Calculated properties

formula  symmetry  case  method  electron affinity [eV]
LiRbO(001) surface  Pnma, #62  Rb termination above O, from the bulk band edges  r2SCAN meta-GGA  -0.97
Hg2AgBS4(010) surface  Pmn21, #31  S termination above Ag, from the bulk band edges  r2SCAN meta-GGA  5.28